Simulation summary

compound	space group	case	method	remark	result
tetragonal intermetallic LiCu3	I4/mmm	-	DFT (r2SCAN)	-	density of states N(E) averaged over approximately EF ± 0.2 eV 0.287 states/eV per atom; average Fermi velocity 9.305 10⁵ m/s
monoclinic potassium scandium copper oxide (KSc2CuO4)	C2/m	pressure: 8 GPa	DFT-PBEsol	doubtful	lattice constant c 5.375 angstrom; longest Sc bond length in the first coordination shell 2.145 angstrom
Hf4Ti4Si5	Cmmm	+3% biaxial strain in the (001) plane	MACE-MPA-0 (machine-learned potential)	doubtful: it relaxed to a cell whose proportions differ from the given one's by over 8%	V/N 18.5 Å³ per atom
tetragonal hafnium zirconium titanium selenide (Hf2ZrTiSe8)	P-42m	-	DFT-PBEsol	doubtful: the gap is so narrow that the bands may be inverted	conduction-band effective mass 0.09 mₑ
monoclinic NaLi2Sc3N3Cl3	Cm	ε_biax = +1.2% in the (010) plane	DFT-PBEsol	doubtful	conduction-band effective mass 0.90 mₑ
orthorhombic platinum nickel silicide (PtNiSi2)	Pmn21	ε_[010] = +3%, uniaxial	DFT-PBEsol	-	density of states N(E) averaged over approximately EF ± 0.2 eV 0.287 states/eV per atom; energy relative to the unstrained structure 6.718 meV atom⁻¹; axial stress under uniaxial loading (tensile positive) 4.633 GPa
phenacite-type Ge3N4	-	ε_biax = +0.5% in the (0001) plane	SevenNet-0 (machine-learned potential)	-	V/N 12.8 Å³ per atom
orthorhombic chromium tantalum sulfide (CrTaS4)	Cmmm	ε_[010] = +1.5%, uniaxial	DFT-PBE	-	density of states N(E) averaged over approximately EF ± 0.2 eV 0.381 states/eV per atom; near-EF spin polarization 53.41 %; highest spin magnetic moment among all atomic sites 2.327 μ_B
SnGe4	I-4m2	-	DFT-PBE	-	enthalpy of formation 0.04 eV atom⁻¹
tetragonal intermetallic MnFePd2	P4/mmm	-	PET-OMat-S (machine-learned potential)	not the ground state	bulk modulus 125 GPa
monoclinic scandium aluminum oxide (ScAl3O6)	Cm	-	DFT (r2SCAN)	-	computed band-gap energy 4.89 eV
In2GaAlO6	P-6m2	-	SevenNet-0 (machine-learned potential)	-	C44 86.03 GPa; Poisson's ratio (Hill) 0.322; polycrystalline longitudinal sound velocity 6.651 km/s; transverse wave speed cT in a polycrystalline solid 3.410 km/s; ΘD (elastic) 502.0 K